DFT results

Task: estimate the HSE06 result for the (100) facet of AlFrPo$_2$ (space group C2/c) (11.2 Å thick film).
Answer: mean distance to the nearest neighbour 3.005 Å, distance between the film's outermost nuclei 10.75 Å and shortest distance between two atoms 2.691 Å

Q: What does PBEsol give for substitutional cobalt on the rhodium site (Co$_{Rh}$) in In$_2$Rh (space group P4/mmm) (sublattice concentration 1/8)?
A: The density of states within about 0.4 eV of the Fermi level is 0.510 states/eV per atom.

Task: estimate the LDA result for the (110) facet of Hf$_3$Ca$_2$O$_8$ (space group C2/m) (10.9 Å thick film).
Answer: ionization potential 6.1 eV

Q: What does MACE-MPA-0 (machine-learned potential) give for ordered Hf$_{0.5}$Zr$_{0.5}$O$_2$ (space group P4/nbm)?
A: The volume is 11 Å³ per atom.

Q: What does HSE06 give for substitutional silicon on the arsenic site (Si$_{As}$) (next to 3 Al and 1 In) in Al$_2$In$_2$P$_3$As (space group R3m) (sublattice concentration 1/6)?
A: The calculated widest gap near the Fermi level is 1.601 eV and the calculated gap between filled and empty levels is 0.000 eV.

Task: estimate the HSE06 result for the (11-20) surface of TlMnSbI6 (space group P312) (3.8 Å film).
Answer: calculated band gap 2.3 eV

Q: What does HSE12 give for TlRb$_2$Br$_3$ (space group Immm)?
A: The calculated band gap is 4.9 eV.

Q: What does vdW-DF-cx give for substitutional strontium on the calcium site (Sr$_{Ca}$) (14-fold site) in Ca$_5$As$_3$ (space group P6$_3$/mcm) (sublattice concentration 1/20)?
A: The density of states within about 0.4 eV of the Fermi level is 0.233 states/eV per atom.